First-principles data

| compound | system | functional | remark | result |
|---|---|---|---|---|
| a-InGaZnO (In:Ga:Zn = 10:1:1) | O atom (bonded to 3 In at 2.06 to 2.19 Å), no defects, quench #1 | r2SCAN with semicore states | such values missed their lab check; a learned potential made the glass | oxygen-17 quadrupolar coupling C_Q 2.00 MHz |
| monoclinic hafnia | missing oxygen atom (VO), charge -1, spin 1/2, on the O site with 4 Hf at a mean 2.20 Å, about C1 symmetry, nucleus: Hf with 6 O at 2.02 to 2.29 Å, 3.27 Å from the atom with the most spin | DD-PBE0 on HSE06 geometries | hardly checked against measurements for such a metal; the orbital term is left out, and may be large; the isotropic part lacks core polarization | A_iso(¹⁷⁷Hf) -3.00 MHz; axial part (A∥ − A_iso)/2 of the ¹⁷⁷Hf hyperfine tensor 3.56 MHz |